DFT results

r2SCAN+U, scaled to measurement predicts that tetragonal Ba2 Lu1 Nb1 O6 (I4/m) (ion: Mn4+) has a r2SCAN+U photon energy of the ²E_g → ⁴A_2g line of tetravalent manganese of 1.82 eV.